First-principles data

KYZn2Sb2 (space group P63/mmc), temperature: 300 by Boltzmann equation in PET-MAD, on a structure that the potential relaxed and DFT didn't -> proportion of lattice thermal conductivity due to interband phonon tunnelling at 300 K (Boltzmann transport, machine-learned interatomic potential) 5 %, four-phonon scattering fraction for heat-carrying phonons at 300 K (BTE, MLIP) 9 %, Λ_50 at 300 K (phonon BTE, MLIP) 18.6 nm
ZnGa2TiN4 (space group P-42m), temperature: 300 by Boltzmann equation in PET-MAD, on a structure that the potential relaxed and DFT didn't -> proportion of lattice thermal conductivity due to interband phonon tunnelling at 300 K (Boltzmann transport, machine-learned interatomic potential) 0.0 %, four-phonon scattering fraction for heat-carrying phonons at 300 K (BTE, MLIP) 4 %, Λ_50 at 300 K (phonon BTE, MLIP) 250.4 nm